Calculated properties

HSE06 hybrid DFT predicts that O interstitial in low-density amorphous InGaZnO4 (5.53 g/cm³) (at a site where it rests at charge 0 as a peroxide ion, with O bonded to Zn at 1.98 Å, In at 2.17 Å, and O bonded to Ga at 1.99 Å, Zn at 2.05 Å, In at 2.57 Å) (remark: a learned potential made the glass; not checked against measurements, and a related check on crystals missed; the RPA puts such levels lower in energy; one site in one model) has a transition level (0/−2) below E_c of 0.88 eV.